Formula; Symmetry; Case; Functional; Remark; Result
Al7 N8 Sc1; No. 8; interstitial C (Cᵢ), an ordered alloy, with the pure elements as reservoirs; hybrid DFT (HSE06); "a lower state may be missing; not checked against measurements"; "formation energy with Fermi level at valence band top (charge 0) 5.41 eV; formation energy with Fermi level at valence band top (charge -1) 8.90 eV; formation energy with Fermi level at valence band top (charge -2) 12.93 eV"
α-Si₃N₄; No. 159; interstitial P (Pᵢ), in the growth that favours it most, with chemical potentials relative to the elements of 0 eV for P; r²SCAN with HSE06 band edges; "a lower state may be missing; an unsure finite-size correction; not checked against measurements"; "formation energy with Fermi level at valence band top (charge +3) 0.14 eV; formation energy with Fermi level at valence band top (charge -4) 25.42 eV; formation energy with Fermi level at valence band top (charge -5) 31.73 eV"